Simulation summary

trigonal Ti₃Ru₃AsP₂ in No. 143 was studied in r2SCAN meta-GGA, where its bulk modulus B equals 222 GPa.